RuPt5 (C2/m) / r²SCAN / worst-axis resistivity scaling figure of merit ρ0 × λ: 10.3 ×10⁻¹⁶ Ω m²